Calculated properties

r2SCAN meta-GGA predicts that an O atom (bonded to 2 In, 1 Ga and 1 Zn; 2.59 Å from the defect) at an O vacancy holding one H (charge +1; as H on metal; the missing O was bonded to 2 Ga and 1 Zn; nearest metals Zn at 2.0 Å, Ga at 2.5 Å, Ga at 3.3 Å, In at 3.6 Å and In at 3.7 Å) in amorphous InGaZnO4 with a low mass density of 4.75 g cm⁻³ (remark: not checked against measurements; a learned potential made the glass; includes a lasting rearrangement of the glass; without the cell's charged background, about 0.2 eV higher per unit of positive charge; with the core hole its sign may differ) has an initial-state O 1s binding-energy shift (relative to its element's mean in the defect-free film) of 0.21 eV and an initial-state O 1s binding-energy shift (relative to the same atom without the defect) of 0.04 eV. r²SCAN+rVV10 predicts that the reaction O-H* + RuO4 → O* and (RuO4·H)* on amorphous WO3 with 4.1 OH per nm² (a model of tungsten's native oxide) (1.46 nm² cell) (remark: not checked against measurements; one patch of a glass that a learned potential made) has a reaction energy (from the separated reactants to the adsorbed products) of 0.40 eV. HSE06 on r²SCAN geometries predicts that Si3Ge (P-4m2) with N on 2.08% of the Si sites (7.5×10²⁰ cm⁻³) (ordered alloy, periodic array of neutral dopants, site beside 4 Si, at the undoped r2SCAN lattice, site symmetry m, no spin-orbit coupling) (remark: not checked against measurements) has a shift on doping of the lowest level into which the valence band edge splits (majority spin) of -0.140 eV, a spectral weight of the lowest level into which the valence band edge splits (majority spin) of 13 %, a shift on doping of the second-lowest level into which the valence band edge splits (majority spin) of -0.087 eV, a spectral weight of the second-lowest level into which the valence band edge splits (majority spin) of 45 %, a shift on doping of the third-lowest level into which the valence band edge splits (majority spin) of 0.134 eV and a spectral weight of the third-lowest level into which the valence band edge splits (majority spin) of 30 %. ωB97M-V//ωB97X-D3(BJ) gives the gas-phase reaction CH3CH2OH + Si(NH2)4 → NH3 + Si(NH2)3(OCH2CH3) (second reactant: a molecular model of an amino group; surface modeled: silicon nitride) a Eckart tunneling factor at the highest transition state (100 °C) of 1.9, a Eckart tunneling factor at the highest transition state (200 °C) of 1.5, a Eckart tunneling factor at the highest transition state (300 °C) of 1.3 and a Eckart tunneling factor at the highest transition state (400 °C) of 1.2. harmonic transition-state theory on optB88-vdW//rev-vdW-DF2 gives the reaction Hf(N(CH3)2)2(NH)* → Hf(N(CH3)2)2* + NH* on Hf/N-terminated HfN(100) (remark: the same calculation in rev-vdW-DF2 missed its lab check on barriers; the program warned about an electronic state) a log10 of the forward rate constant in s⁻¹ (200 °C) of -7.4, a log10 of the forward rate constant in s⁻¹ (300 °C) of -3.8, a log10 of the forward rate constant in s⁻¹ (400 °C) of -1.3 and a log10 of the backward rate constant in s⁻¹ (300 °C, per site at unit coverages) of 7.9. ωB97M-V//r²SCAN+rVV10 predicts that the reaction La(py)2* + 3 F* → La vacancy + LaF3(py)2(g) (py = pyridine) at a top La atom (originally bonded to 9 F) on (0001) surface of LaF3 (surface unit cell of 1.33 nm²) (remark: not checked against measurements; a state may be metastable) has a desorption energy of the etch product of 5.43 eV. r2SCAN meta-GGA gives an O atom (neighbours Ga at 1.83 Å (which has 3 O), Zn at 1.99 Å (4 O), Zn at 2.06 Å (4 O), Zn at 2.11 Å (4 O); 3.25 Å from the defect) at an O vacancy (charge +1; the missing O was bonded to 1 Ga and 3 Zn; nearest metals Ga at 1.8 Å, Zn at 2.3 Å, Zn at 2.3 Å, Zn at 2.4 Å and Zn at 3.5 Å) in amorphous gallium-zinc oxide (1:5 Ga:Zn) (remark: a learned potential made the glass; this form is never the stable one in HSE06) a net s spin on the atom (in its PAW sphere) of 0.003 electrons and a net p spin on the atom (in its PAW sphere) of 0.040 electrons. RPBE at r²SCAN's lattice gives Ga on Si's site next to P on Si's site in α-quartz SiO2 (P3221) (charge 0, C1 symmetry) a mean distance from P to 4 O neighbours (for the defect's P) of 1.552 Å. PW6B95-D3(BJ)//ωB97X-D3(BJ) predicts that the gas-phase insertion SiCl4 + SiH2 → SiH2ClSiCl3 has a reaction enthalpy at 298 K of -232.4 kJ/mol. r2SCAN meta-GGA gives the Al vacancy on fcc Al(331) (ideal cut) (remark: not checked against measurements) a Vineyard attempt frequency (across [-110]) of 53 THz and a magnitude of the saddle's imaginary frequency (across [-110]) of 2.0 THz. rev-vdW-DF2 gives O3 adsorbed on CH2CHCH2-precovered Rh(111) with 2.0 CH2CHCH2 per nm² (1.01 nm² surface supercell) (remark: a stray imaginary mode, so a lower structure may lie near; an adsorbed state may be short-lived; it may split as it lands) a shortest bond from adsorbate O to surface Rh of 1.99 Å and a O-O bond length within the adsorbate of 1.48 Å. rev-vdW-DF2//r²SCAN+rVV10 predicts that the reaction OH(surface) + 1/2 F2(g) → F(surface) + 1/2 O2(g) + 1/2 H2(g) on (0001) surface of GaN, three quarters of its topmost gallium atoms capped by OH and the remainder by H2O, after exchanging 1.0 OH per square nanometer for fluorine (surface unit cell of 1.05 nm²) (remark: not checked against measurements; the polar slab has an unscreened field; the starting surface has a lower form) has a mean reaction energy (from zero up to this coverage) of -0.63 eV.